According to HSE06 with spin–orbit coupling, Al6C3N2 in R-3m, no. 166 has an effective mass of electrons of 0.44 mₑ.
At the r2SCAN meta-GGA level, B2 AgCd shows an ε″ (interband, 0.5 eV) of 1.2, an ε″ (interband, 0.75 eV) of 0.34, an ε″ (interband, 1 eV) of 0.14, an ε″ (interband, 1.25 eV) of 0.07, an ε″ (interband, 1.5 eV) of 0.08 and an ε″ (interband, 2 eV) of 9.0.
At the r2SCAN meta-GGA level, LiMgIrCl6 in P-31c shows an average volume per atom of 21.1 Å3/atom.
According to r2SCAN meta-GGA, C15 NbCo2 in Fd-3m has a Re ε_r at 633 nm wavelength of -1.3 and an Im(ε) at 633 nm of 28.
At the r2SCAN meta-GGA level, Zn2InGa2 in P4/mbm shows a plasma energy ħω_p of 9.97 eV, a root mean square (RMS) electron velocity on the Fermi surface of 13.6 ×10⁵ m/s, a product of resistivity and mean free path of 6.97 ×10⁻¹⁶ Ω m², a smallest principal plasma frequency of 9.53 eV, a largest principal plasma frequency of 10.81 eV and a ρλ along the most favorable axis of 6.14 ×10⁻¹⁶ Ω m².
According to r2SCAN meta-GGA, La3Cu2Sn4 in C2/m, no. 12 has a shear modulus of 40.6 GPa, an E of 101 GPa, a Poisson's ratio σ of 0.25, a density of 7.03 g/cm3, a bulk modulus B of 64.6 GPa and a universal anisotropy index A^U of 0.29.
According to r2SCAN meta-GGA, Mg2CoN2 in C2/m, no. 12 has a shear modulus of 59.8 GPa, an E of 150 GPa, a Poisson's ratio σ of 0.26, a density of 3.83 g/cm3, a bulk modulus B of 92.0 GPa and a universal anisotropy index A^U of 1.2.
At the r2SCAN meta-GGA level, Sc4Sb3Se in Cmmm, no. 65 shows a DOS at E_F with SOC of 0.29 per eV per atom.
At the r2SCAN meta-GGA level, Na5PuO6 in C2/m, no. 12 shows an average partial charge on sodium by Bader partitioning of 0.87 e, an average partial charge on plutonium by Bader partitioning of 2.67 e and an average partial charge on oxygen by Bader partitioning of -1.17 e.
At the r2SCAN meta-GGA level, Y2GaGe in P21/m shows an electric field gradient V_zz at Ga of -6.77 ×10²¹ V/m², an electric field gradient asymmetry η at the gallium nucleus of 0.69, an abs(C_Q) for Ga of 28.0 MHz, a highest NQR transition frequency for Ga of 15.1 MHz, an electric field gradient V_zz at Ge of -5.02 ×10²¹ V/m² and an electric field gradient asymmetry η at the germanium nucleus of 0.22.
At the r2SCAN meta-GGA level, Fr2ScInF6 in Fm-3m shows an electric field gradient V_zz at Fr of 0.00 ×10²¹ V/m², an electric field gradient V_zz at Sc of 0.00 ×10²¹ V/m², an electric field gradient V_zz at In of 0.00 ×10²¹ V/m², an electric field gradient V_zz at F of 2.80 ×10²¹ V/m² and an electric field gradient asymmetry η at the fluorine nucleus of 0.00.
At the r2SCAN meta-GGA level, LaRh2Zn9 in I41/amd, no. 141 shows a bulk resistivity times mean free path along the axis where the product is largest of 21.5 ×10⁻¹⁶ Ω m².
At the HSE06 hybrid DFT level, CeY2NpO8 in Pmmm, no. 47 shows a theoretical bandgap energy of 2.20 eV.
According to r2SCAN meta-GGA, the Mössbauer hyperfine parameters of 189Os in MgOsO4 in Cmmm, no. 65 has a δ(Os) relative to the ¹⁸⁹Ir source of -1.29 mm/s.
At the HSE06 hybrid DFT level, Rb2Zn2OS2 in C2/m shows a theoretical lowest direct bandgap of 3.58 eV and a theoretical band gap with SOC of 3.57 eV.
According to r2SCAN meta-GGA, Na2TcH9 in P-62m has an effective mass of holes in the a–b plane of 8.2 mₑ and a c-axis hole mass m_h,c of 1.8 mₑ.
At the r²SCAN+rVV10 level, NH4Al(BH4)4 in Fddd, no. 70 shows a per-atom electron population of the occupied B(2p) states of 2.7 and a barycentre of the filled part of the B 2p band referenced to the valence band edge E_v of -1.07 eV.
At the r²SCAN+U level, BaNiF5 in P212121, no. 19 shows a mean combined spin moment of each Ni atom and the polarization it induces of 1 μB.
According to r2SCAN meta-GGA, Mg6IrBi2 in P-62m has a C_abs/V of a small sphere in water (400–700 nm) of 16 μm²/μm³ and a C_abs/V of a small sphere in water (700–1350 nm) of 8.7 μm²/μm³.
According to r2SCAN meta-GGA, Hf8Pd3Ag in P4/mmm has an unscreened free-carrier plasma energy ħω_p of 3.89 eV, a lowest unscreened intraband plasma energy over electric-field directions of 2.83 eV, a lowest plasmon frequency of 13.27 eV, an absorptance averaged over the solar spectrum in the opaque limit of 42 %, a visible transmittance T_vis at a film thickness of 10 nm of 20 % and a bandwidth of hyperbolic dispersion of 0.00 eV.
At the r2SCAN meta-GGA level, Ba5In in P4/mmm, no. 123 shows a D(E_F) of 0.46 per eV per atom.
At the r2SCAN meta-GGA level, Sc2WH6 in Fm-3m, no. 225 shows a m_e* (DOS) of 1.3 mₑ, a conduction band effective density of states N_c at 300 K of 3.8e+19 per cm³, a splitting between the lowest and second-lowest conduction bands of 1.06 eV, an effective mass of holes of 3.6 mₑ, a valence-band density-of-states effective mass of 12 mₑ and a valence band effective density of states N_v at 300 K of 1e+21 per cm³.
At the r2SCAN meta-GGA level, Au6ZnAl in P-6m2, no. 187 shows a D(E_F) of 0.29 per eV per atom.
At the r2SCAN meta-GGA level, Ca6GaSn2 in P-62m, no. 189 shows a bandwidth of hyperbolic dispersion of 0.73 eV and an average interband ε₂ between 800 and 2500 nm of 11.